Computed values

We ran PET-OMAD-S (machine-learned potential) on AgNi8In3 (R3m) (at 7.5 GPa) and found that its volume is 12.6 Å³ per atom. When rhombohedral MoCdF6 (R-3, #148) (-0.8% biaxial strain in the (0001) plane) is calculated with WC, the volume is 14.3 Å³ per atom. When orthorhombic BiSc2Y2Se3 (Cmmm, #65) is calculated with HSE06 hybrid DFT, the volume is 23.7 Å³ per atom. When orthorhombic Ag2CoSc3 (Cmmm, #65) (-1.2% biaxial strain in the (001) plane) is calculated with DFT-LDA, the volume is 16.9 Å³ per atom.